{"compound": "amorphous C93H7 at 2.408 g/cm³", "method": "r2SCAN+rVV10", "remark": "a learned potential made the glass", "hydrostatic pressure [GPa]": 4.3}